Simulation summary

RhPt3 (P4/mmm) / HSEsol (remark: doubtful: it includes the strain energy of another functional's geometry) / relative energy E_rel (reference: Pm-3m structure): -26.76 meV/atom
Mg3ZnO4 (R-3m, No. 166) / r²SCAN / relative energy E_rel (reference: Pm-3m structure): 2.58 meV/atom
lutetium(III) fluoride (LuF3) (Pm-3m, No. 221), R-3c starting geometry / r²SCAN / relative energy E_rel (reference: Pm-3m structure): 0.00 meV/atom
Ti3In (I4/mmm, No. 139) / LDA (VWN) (remark: doubtful: it includes the strain energy of another functional's geometry) / relative energy E_rel (reference: Pm-3m structure): 1.66 meV/atom
trinickel silicide (Ni3Si) (P63/mmc, No. 194) / GFN1-xTB (tight binding) / relative energy E_rel (reference: Pm-3m structure): -1.18 meV/atom
potassium tantalum oxide (KTaO3) (Pm-3m, No. 221), P4mm starting geometry / WC (remark: doubtful: it includes the strain energy of another functional's geometry) / relative energy E_rel (reference: Pm-3m structure): -0.02 meV/atom
Pd3Au (I4/mmm, No. 139) / LDA (remark: doubtful: it includes the strain energy of another functional's geometry) / relative energy E_rel (reference: Pm-3m structure): 0.15 meV/atom
Pt3In (Cmmm, No. 65) / SevenNet-l3i5 (machine-learned potential) / relative energy E_rel (reference: Pm-3m structure): 74.29 meV/atom